Simulation summary

Formula & Case & Functional & Remark & Ground-state intrinsic atomic orbital charge q_IAO of As [e] \\
\hline
Al2O3 film on the As-terminated In0.5Ga0.5As(001) substrate & As atom (bonded to 1 Ga at 2.46 Å, 1 Al at 2.51 Å and 1 In at 2.69 Å; 0.0 Å from the defect's centre; 0.8 Å into the In0.5Ga0.5As from the interface) at an As dangling bond (backed by one Al, one Ga and one In) (charge -1; 0.8 Å into the In0.5Ga0.5As from the interface) in a stack & HSE06 & one small model of the interface; the alloy is an ordered stand-in & -0.33 \\